We ran PBEsol on Cs2AgSbI6 (P4/mmm) (under biaxial strain of +3.6% in the (100) plane, other dimensions fixed) and found that its mean distance to the nearest neighbour is 3.177 Å, its shortest distance from I to its first shell of neighbours is 2.950 Å and its longest distance from I to its first shell of neighbours is 3.240 Å. When a two-dimensional structure of Bi2Se3 is calculated with PBEsol, the mean distance to the nearest neighbour is 2.773 Å, the height between the outermost atoms is 6.192 Å, the lattice constant a is 4.104 Å, the lattice constant b is 10.08 Å and the mean distance from the Bi site to its first shell of neighbours is 2.884 Å. When a two-dimensional structure of HfSSe is calculated with PBEsol, the mean distance to the nearest neighbour is 2.569 Å, the height between the outermost atoms is 3.224 Å, the lattice constant a is 3.650 Å, the lattice constant b is 6.317 Å and the mean distance from the Hf site to its 6 nearest neighbours is 2.592 Å. We ran PBE+D3(BJ) on α-SnO (P4/nmm) (+2.4% biaxial strain in the (001) plane, other dimensions held) and found that its mean distance to the nearest neighbour is 2.269 Å, its shortest distance from O to its first shell of neighbours is 2.269 Å and its longest distance from O to its first shell of neighbours is 2.269 Å. When Nb4CN3 (Pmm2) (applied [100]–[001] shear of +1.12%) is calculated with PBE, the mean distance to the nearest neighbour is 2.199 Å, the shortest distance from C to its first shell of neighbours is 2.185 Å and the longest distance from C to its first shell of neighbours is 2.230 Å. When a sheet of TaMoTe4 is calculated with PBEsol, the mean distance to the nearest neighbour is 2.735 Å, the height between the outermost atoms is 3.799 Å, the lattice constant a is 3.550 Å, the lattice constant b is 6.143 Å and the mean distance from the Te site to its 3 nearest neighbours is 2.754 Å. When In3Sb2As (P3m1) (applied [0001]–[11-20] shear of +1.5%) is calculated with PBE, the mean distance to the nearest neighbour is 2.771 Å, the shortest distance from As to its first shell of neighbours is 2.680 Å and the longest distance from As to its first shell of neighbours is 2.769 Å. When Cd2Pb3Se2Te3 (Cm) (on the lattice of Cd2Hg3Se2Te3) is calculated with r2SCAN, the mean distance to the nearest neighbour is 2.755 Å and the mean distance from the Pb site to its 4 nearest neighbours is 3.016 Å. We ran PBEsol on a two-dimensional structure of BiSb3Se3Te3 (biaxial in-plane strain ε = +2.4%) and found that its mean distance to the nearest neighbour is 2.905 Å, its height between the outermost atoms is 6.940 Å, its shortest distance from Bi to its first shell of neighbours is 2.901 Å and its longest distance from Bi to its first shell of neighbours is 3.110 Å. We ran PBE on 4H-Ge (applied [1-100]–[11-20] shear of +5.4%) and found that its mean distance to the nearest neighbour is 2.476 Å, its shortest distance from Ge to its first shell of neighbours is 2.476 Å and its longest distance from Ge to its first shell of neighbours is 2.516 Å. When CdIn4As4S (R3m) (on the lattice of CdGa4As4S) is calculated with r2SCAN, the mean distance to the nearest neighbour is 2.454 Å and the mean distance from the In site to its 4 nearest neighbours is 2.474 Å. When InGa3As2Sb2 (Cmm2) (+2% biaxial strain in the (001) plane, other dimensions held) is calculated with PBE, the mean distance to the nearest neighbour is 2.632 Å, the shortest distance from In to its first shell of neighbours is 2.710 Å and the longest distance from In to its first shell of neighbours is 2.823 Å. We ran PBE+D3(BJ) on MgH4ZnO4 (P2/m) (under biaxial strain of +2.4% in the (100) plane, other dimensions fixed) and found that its mean distance to the nearest neighbour is 1.206 Å and its shortest distance from H to its first shell of neighbours is 0.973 Å. When WVO4 (Pmma) (uniaxially strained by +1% along [100], zero transverse strain) is calculated with PBE, the mean distance to the nearest neighbour is 1.875 Å, the shortest distance from W to its first shell of neighbours is 1.887 Å and the longest distance from W to its first shell of neighbours is 1.993 Å. When Ag6ZnSi (Pmm2) (+2.25% biaxial strain in the (001) plane, other dimensions held) is calculated with PBE, the mean distance to the nearest neighbour is 2.823 Å, the shortest distance from Zn to its first shell of neighbours is 2.790 Å and the longest distance from Zn to its first shell of neighbours is 3.043 Å. When ordered Ge0.2Si0.8C (R3m) (cell parameters taken from SnSi4C5) is calculated with PBE, the mean distance to the nearest neighbour is 1.949 Å and the mean distance from the Ge site to its 4 nearest neighbours is 2.003 Å. When a two-dimensional structure of SnPbF8 is calculated with PBE, the mean distance to the nearest neighbour is 1.995 Å, the height between the outermost atoms is 3.954 Å, the lattice constant a is 6.051 Å and the mean distance from the Pb site to its 6 nearest neighbours is 2.129 Å. We ran PBEsol on chalcopyrite ZnGeAs2 (I-42d) (on the lattice of ZnSiAs2) and found that its mean distance to the nearest neighbour is 2.401 Å and its mean distance from the Ge site to its 4 nearest neighbours is 2.410 Å. We ran PBE on Sn2SSe (R-3m) (on the lattice of Pb2SSe) and found that its mean distance to the nearest neighbour is 3.037 Å and its mean distance from the Sn site to its 6 nearest neighbours is 3.057 Å. We ran PBE on PtNi3GeSi3 (Pm) (+3% uniaxial strain along [001], other dimensions held) and found that its mean distance to the nearest neighbour is 2.360 Å, its shortest distance from Ge to its first shell of neighbours is 2.349 Å and its longest distance from Ge to its first shell of neighbours is 2.547 Å. We ran PBEsol on ordered Hf0.25Ti0.75O2 (Cm) (applied [001]–[010] shear of +1.2%) and found that its mean distance to the nearest neighbour is 1.868 Å, its shortest distance from Ti to its first shell of neighbours is 1.761 Å and its longest distance from Ti to its first shell of neighbours is 2.178 Å. When Ga5AlP6 (Pm) (+3% biaxial strain in the (001) plane, other dimensions held) is calculated with PBEsol, the mean distance to the nearest neighbour is 2.380 Å, the shortest distance from P to its first shell of neighbours is 2.376 Å and the longest distance from P to its first shell of neighbours is 2.415 Å. We ran LDA on Cr2S3 (R-3) (uniaxially strained by +2.4% along [0001], zero transverse strain) and found that its mean distance to the nearest neighbour is 2.317 Å, its shortest distance from Cr to its first shell of neighbours is 2.314 Å and its longest distance from Cr to its first shell of neighbours is 2.340 Å. We ran PBE on WV3O8 (Pmmm) (applied [010]–[001] shear of +2.25%) and found that its mean distance to the nearest neighbour is 1.945 Å, its shortest distance from W to its first shell of neighbours is 1.926 Å and its longest distance from W to its first shell of neighbours is 1.995 Å. When Pb2TiMoO6 (P4/mmm) (on the lattice of Ba2TiMoO6) is calculated with PBEsol, the mean distance to the nearest neighbour is 2.136 Å and the mean distance from the Pb site to its 12 nearest neighbours is 2.823 Å. We ran r2SCAN on ordered SnS1.5Se0.5 (Imm2) (under biaxial strain of +1.5% in the (001) plane, other dimensions fixed) and found that its mean distance to the nearest neighbour is 2.605 Å, its shortest distance from Sn to its first shell of neighbours is 2.577 Å and its longest distance from Sn to its first shell of neighbours is 2.720 Å. We ran PBE on NaLiTaNbO6 (R3) (under biaxial strain of +3.6% in the (0001) plane, other dimensions fixed) and found that its mean distance to the nearest neighbour is 1.995 Å, its shortest distance from Li to its first shell of neighbours is 2.162 Å and its longest distance from Li to its first shell of neighbours is 2.531 Å. We ran PBE on HfZr2TiO8 (Pm) (+3.6% shear strain between [010] and [100]) and found that its mean distance to the nearest neighbour is 2.051 Å, its shortest distance from Ti to its first shell of neighbours is 1.925 Å and its longest distance from Ti to its first shell of neighbours is 2.570 Å. We ran PBE on GaAlO3 (R3) (under biaxial strain of +2.25% in the (0001) plane, other dimensions fixed) and found that its mean distance to the nearest neighbour is 1.930 Å, its shortest distance from O to its first shell of neighbours is 1.899 Å and its longest distance from O to its first shell of neighbours is 2.227 Å. We ran PBE on a two-dimensional structure of ZrTe2 (biaxial in-plane strain ε = +3%) and found that its mean distance to the nearest neighbour is 2.937 Å, its height between the outermost atoms is 3.482 Å, its shortest distance from Zr to its first shell of neighbours is 2.937 Å and its longest distance from Zr to its first shell of neighbours is 2.937 Å. When a two-dimensional structure of BiSbSe3 (biaxial in-plane strain ε = -2%) is calculated with PBEsol, the mean distance to the nearest neighbour is 2.827 Å, the height between the outermost atoms is 7.061 Å, the shortest distance from Se to its first shell of neighbours is 2.770 Å and the longest distance from Se to its first shell of neighbours is 3.034 Å. When Ir2Au2Ga3Al3 (Pm) (uniaxially strained by +1.6% along [001], zero transverse strain) is calculated with LDA, the mean distance to the nearest neighbour is 2.518 Å, the shortest distance from Au to its first shell of neighbours is 2.475 Å and the longest distance from Au to its first shell of neighbours is 3.175 Å.